GaZr2N in R-3m by HSE06 hybrid DFT -> density of states N(E) averaged over approximately EF ± 0.2 eV 0.309 states/eV per atom, mean magnitude of the group velocity on the Fermi surface 5.524 10⁵ m/s
Zr3S2Te4 in P3m1 by rVV10 -> C33 41.36 GPa, C44 11.08 GPa, Poisson's ratio (Voigt–Reuss–Hill average) 0.250